Calculated properties

r2SCAN gives the Pt_i defect in α-alumina (net spin 0 μB at charge 0 and 1 μB at charge -1, in a metastable form at charge 0) (remark: one charge is never the lowest (negative U); such energies were too low in their lab check) a vertical photoionization energy (electron release from charge -1) of 3.10 eV and a vertical emission energy if radiative (hole capture at charge -1) of 4.05 eV.

r2SCAN predicts that the N_O defect in m-zirconia (on the O site with 3 Zr neighbours at a mean 2.09 Å, net spin 0 μB at charge +5 and 1 μB at charge +4) (remark: it has rearranged away from the named sites; a lower electronic state was found; the host also self-traps holes; such energies were too low in their lab check) has a vertical photoionization energy (hole release from charge +5) of 1.38 eV.

HISS predicts that the N_O defect in anatase titanium dioxide (net spin 1 μB at charge +4 and 2 μB at charge +3, in a metastable form at charge +4) (remark: it has rearranged away from the named sites; one charge is never the lowest (negative U); such values missed their lab check) has a vertical photoionization energy (electron release from charge +3) of 4.30 eV.

HSE06 predicts that Ba on Hf's site next to F on O's site in monoclinic HfO2 (P21/c) (on the O site with 3 Hf neighbours at a mean 2.08 Å, net spin 0 μB at charge +1 and 1 μB at charge 0) (remark: one charge is never the lowest (negative U); the host also self-traps holes; such energies were too low in their lab check) has a vertical photoionization energy (hole release from charge +1) of 5.48 eV.

HISS gives B_Al–V_N in wurtzite aluminum nitride (P63mc, No. 186) (net spin 1 μB at charge 0 and 0 μB at charge -1) (remark: a lower electronic state was found; such values missed their lab check) a vertical photoionization energy (electron release from charge -1) of 3.24 eV and a vertical emission energy if radiative (hole capture at charge -1) of 3.38 eV.

DD-r2SCAN predicts that Sc_Hf–V_O in ordered Hf0.5Zr0.5O2 (Pc, No. 7) (on the O site with 2 Hf + 2 Zr neighbours at a mean 2.19 Å, net spin 0 μB at charge -1 and 1 μB at charge -2) (remark: the pair isn't bound at some charges; such values missed their lab check) has a vertical photoionization energy (electron release from charge -2) of 1.47 eV.

DD-r2SCAN gives Au_Si–Cr_i in diamond cubic silicon (Fd-3m, No. 227) (net spin 3 μB at charge 0 and 4 μB at charge -1) (remark: such values missed their lab check) a vertical photoionization energy (electron release from charge -1) of 0.23 eV, a vertical emission energy if radiative (hole capture at charge -1) of 0.92 eV and a vertical photoionization energy (hole release from charge 0) of 1.10 eV.